Crystal	Symmetry	System	Theory	Crystal density [g cm⁻³]	Mean nearest-neighbour (NN) spacing [Å]	Cell length a [Å]	Cell parameter along the c axis [Å]
BaGa2GeO6	R-3	R-3 ordering, 33% unlike pairs	DFT-HSE06	5.156	1.972	5.060	38.82